DFT results

Formula & Case & Theory & Mayer bond order for the additional inter-reactant H-Al bond & Hirshfeld partial charge summed over the first reactant's atoms [e] \\
\hline
the reactant complex of the gas-phase ligand exchange ZrH2Cl2 + AlH3 → ZrH3Cl + AlH2Cl & singlet & ωB97X-D3(BJ) & 0.65 & -0.13 \\